{"formula": "niobium dioxide fluoride (NbO2F)", "sg": "Cc", "xc": "r2SCAN meta-GGA", "occupation n_4d per Nb atom": 2.4, "barycentre of the filled part of the Nb 4d band referenced to the valence band edge E_v [eV]": -3.52, "occupation n_2p per O atom": 4.8, "barycentre of the filled part of the O 2p band referenced to the valence band edge E_v [eV]": -2.01, "occupation n_2p per F atom": 5.6, "barycentre of the filled part of the F 2p band referenced to the valence band edge E_v [eV]": -3.57}
{"formula": "Cu3Pd3S8", "sg": "R-3m", "xc": "r2SCAN meta-GGA", "occupation n_3d per Cu atom": 9.5, "barycentre of the filled part of the Cu 3d band referenced to the Fermi energy [eV]": -2.96, "occupation n_4d per Pd atom": 8.6, "barycentre of the filled part of the Pd 4d band referenced to the Fermi energy [eV]": -4.44, "occupation n_3p per S atom": 4.6, "barycentre of the filled part of the S 3p band referenced to the Fermi energy [eV]": -3.96}
{"formula": "NaFe3V3O12", "sg": "P1", "xc": "r2SCAN+U", "occupation n_3d per Fe atom": 5.8, "barycentre of the filled part of the Fe 3d band referenced to the valence band edge E_v [eV]": -6.18, "occupation n_3d per V atom": 2.9, "barycentre of the filled part of the V 3d band referenced to the valence band edge E_v [eV]": -5.09, "occupation n_2p per O atom": 4.9, "barycentre of the filled part of the O 2p band referenced to the valence band edge E_v [eV]": -4.30}
{"formula": "BaAgZnSb2", "sg": "I-4m2", "xc": "r2SCAN+rVV10", "occupation n_5s per Sb atom": 1.8, "barycentre of the filled part of the Sb 5s band referenced to the Fermi energy [eV]": -9.34, "occupation n_5p per Sb atom": 4.4, "barycentre of the filled part of the Sb 5p band referenced to the Fermi energy [eV]": -2.61}
{"formula": "MoOI2", "sg": "C2/m", "xc": "r2SCAN+U+rVV10", "occupation n_4d per Mo atom": 4.2, "barycentre of the filled part of the Mo 4d band referenced to the Fermi energy [eV]": -4.04, "occupation n_2p per O atom": 4.8, "barycentre of the filled part of the O 2p band referenced to the Fermi energy [eV]": -4.67, "occupation n_5p per I atom": 5.2, "barycentre of the filled part of the I 5p band referenced to the Fermi energy [eV]": -2.89}
{"formula": "Ca2IrInN", "sg": "P4/mmm", "xc": "r2SCAN meta-GGA", "occupation n_5d per Ir atom": 7.7, "barycentre of the filled part of the Ir 5d band referenced to the Fermi energy [eV]": -3.22, "occupation n_5s per In atom": 1.6, "barycentre of the filled part of the In 5s band referenced to the Fermi energy [eV]": -5.72, "occupation n_5p per In atom": 2.7, "barycentre of the filled part of the In 5p band referenced to the Fermi energy [eV]": -1.93}
{"formula": "Sc4GeTe3", "sg": "I4/mmm", "xc": "r2SCAN meta-GGA", "occupation n_5s per Te atom": 1.7, "barycentre of the filled part of the Te 5s band referenced to the Fermi energy [eV]": -12.77, "occupation n_5p per Te atom": 4.7, "barycentre of the filled part of the Te 5p band referenced to the Fermi energy [eV]": -4.42}
{"formula": "CsBiBeTe3", "sg": "P2_1/m", "xc": "r2SCAN+rVV10", "occupation n_5p per Cs atom": 6.0, "barycentre of the filled part of the Cs 5p band referenced to the valence band edge E_v [eV]": -8.59, "occupation n_6s per Bi atom": 2.0, "barycentre of the filled part of the Bi 6s band referenced to the valence band edge E_v [eV]": -10.25, "occupation n_6p per Bi atom": 2.5, "occupation n_5s per Te atom": 1.7}
{"formula": "NaEuP2S6", "sg": "P-1", "xc": "r2SCAN meta-GGA", "occupation n_5d per Eu atom": 1.6, "occupation n_4f per Eu atom": 6.5, "barycentre of the filled part of the Eu 4f band referenced to the Fermi energy [eV]": -0.84, "occupation n_3p per P atom": 2.9, "occupation n_3p per S atom": 4.6, "barycentre of the filled part of the S 3p band referenced to the Fermi energy [eV]": -2.09}
{"formula": "C4H8Br2CuN2O4", "sg": "C2/c", "xc": "r2SCAN+rVV10", "occupation n_2p per N atom": 2.2, "barycentre of the filled part of the N 2p band referenced to the valence band edge E_v [eV]": -7.37, "occupation n_1s per H atom": 0.5, "barycentre of the filled part of the H 1s band referenced to the valence band edge E_v [eV]": -7.30, "occupation n_3d per Cu atom": 9.3, "barycentre of the filled part of the Cu 3d band referenced to the valence band edge E_v [eV]": -2.03}
{"formula": "C14H9Cl2NO5", "sg": "P-1", "xc": "r2SCAN+rVV10", "occupation n_2p per N atom": 1.8, "barycentre of the filled part of the N 2p band referenced to the valence band edge E_v [eV]": -7.82, "occupation n_3p per Cl atom": 5.0, "barycentre of the filled part of the Cl 3p band referenced to the valence band edge E_v [eV]": -3.06}
{"formula": "europium iron arsenide (EuFe2As2)", "sg": "I4/mmm", "xc": "r2SCAN meta-GGA", "occupation n_5d per Eu atom": 1.6, "occupation n_4f per Eu atom": 6.9, "barycentre of the filled part of the Eu 4f band referenced to the Fermi energy [eV]": -0.34, "occupation n_3d per Fe atom": 6.7, "barycentre of the filled part of the Fe 3d band referenced to the Fermi energy [eV]": -2.97, "occupation n_4s per As atom": 1.6}
{"formula": "platinum dibismuthide (PtBi2)", "sg": "P31m", "xc": "r2SCAN+rVV10", "occupation n_5d per Pt atom": 9.0, "barycentre of the filled part of the Pt 5d band referenced to the Fermi energy [eV]": -3.68, "occupation n_6s per Bi atom": 1.9, "barycentre of the filled part of the Bi 6s band referenced to the Fermi energy [eV]": -11.03, "occupation n_6p per Bi atom": 3.1, "barycentre of the filled part of the Bi 6p band referenced to the Fermi energy [eV]": -3.23}
{"formula": "Ir3PdGe4", "sg": "Pm", "xc": "r2SCAN meta-GGA", "occupation n_5d per Ir atom": 8.1, "barycentre of the filled part of the Ir 5d band referenced to the Fermi energy [eV]": -2.99, "occupation n_4d per Pd atom": 9.2, "barycentre of the filled part of the Pd 4d band referenced to the Fermi energy [eV]": -3.64, "occupation n_4s per Ge atom": 1.4, "barycentre of the filled part of the Ge 4s band referenced to the Fermi energy [eV]": -9.20}
{"formula": "Mg(VO)4(PO4)4", "sg": "P1", "xc": "r2SCAN+U", "occupation n_3d per V atom": 2.9, "barycentre of the filled part of the V 3d band referenced to the valence band edge E_v [eV]": -4.59, "occupation n_3p per P atom": 1.0, "barycentre of the filled part of the P 3p band referenced to the valence band edge E_v [eV]": -6.66, "occupation n_2p per O atom": 4.9, "barycentre of the filled part of the O 2p band referenced to the valence band edge E_v [eV]": -4.31}
{"formula": "vanadyl difluoride (VOF2)", "sg": "P1", "xc": "r2SCAN+U", "occupation n_3d per V atom": 2.9, "barycentre of the filled part of the V 3d band referenced to the valence band edge E_v [eV]": -3.71, "occupation n_2p per O atom": 4.6, "barycentre of the filled part of the O 2p band referenced to the valence band edge E_v [eV]": -3.73, "occupation n_2p per F atom": 5.6, "barycentre of the filled part of the F 2p band referenced to the valence band edge E_v [eV]": -4.86}
{"formula": "TiTa4B6", "sg": "Cmmm", "xc": "r2SCAN meta-GGA", "occupation n_3d per Ti atom": 2.8, "barycentre of the filled part of the Ti 3d band referenced to the Fermi energy [eV]": -3.21, "occupation n_5d per Ta atom": 3.9, "barycentre of the filled part of the Ta 5d band referenced to the Fermi energy [eV]": -3.54, "occupation n_2p per B atom": 2.6, "barycentre of the filled part of the B 2p band referenced to the Fermi energy [eV]": -5.10}
{"formula": "USbSe4", "sg": "C2/m", "xc": "r2SCAN+rVV10", "occupation n_6d per U atom": 2.6, "occupation n_5f per U atom": 2.8, "barycentre of the filled part of the U 5f band referenced to the valence band edge E_v [eV]": -1.02, "occupation n_5s per Sb atom": 1.9, "barycentre of the filled part of the Sb 5s band referenced to the valence band edge E_v [eV]": -8.00, "occupation n_5p per Sb atom": 2.3}
{"formula": "La6Ag2Al", "sg": "Immm", "xc": "r2SCAN meta-GGA", "occupation n_5d per La atom": 2.2, "barycentre of the filled part of the La 5d band referenced to the Fermi energy [eV]": -1.20, "occupation n_4f per La atom": 0.1, "barycentre of the filled part of the La 4f band referenced to the Fermi energy [eV]": -0.94, "occupation n_4d per Ag atom": 9.7, "barycentre of the filled part of the Ag 4d band referenced to the Fermi energy [eV]": -5.27}
{"formula": "MoMnRuAl", "sg": "F-43m", "xc": "r2SCAN meta-GGA", "occupation n_3p per Al atom": 2.4, "barycentre of the filled part of the Al 3p band referenced to the Fermi energy [eV]": -3.81}
{"formula": "AuIn2Se", "sg": "Cmc21", "xc": "r2SCAN+rVV10", "occupation n_5d per Au atom": 9.6, "barycentre of the filled part of the Au 5d band referenced to the Fermi energy [eV]": -4.97, "occupation n_5s per In atom": 1.3, "barycentre of the filled part of the In 5s band referenced to the Fermi energy [eV]": -5.16, "occupation n_5p per In atom": 1.7, "occupation n_4p per Se atom": 4.5}
{"formula": "YHf2Ni9", "sg": "R-3m", "xc": "r2SCAN meta-GGA", "occupation n_4d per Y atom": 2.3, "barycentre of the filled part of the Y 4d band referenced to the Fermi energy [eV]": -2.75, "occupation n_5d per Hf atom": 3.1, "barycentre of the filled part of the Hf 5d band referenced to the Fermi energy [eV]": -2.91, "occupation n_3d per Ni atom": 8.8, "barycentre of the filled part of the Ni 3d band referenced to the Fermi energy [eV]": -2.05}
{"formula": "HoCoSn", "sg": "Pnma", "xc": "r2SCAN meta-GGA", "occupation n_5p per Sn atom": 3.2, "barycentre of the filled part of the Sn 5p band referenced to the Fermi energy [eV]": -2.76}
{"formula": "Fr2LiTaSe4", "sg": "Fddd", "xc": "r2SCAN+rVV10", "occupation n_5d per Ta atom": 3.7, "occupation n_4p per Se atom": 4.8, "barycentre of the filled part of the Se 4p band referenced to the valence band edge E_v [eV]": -1.51}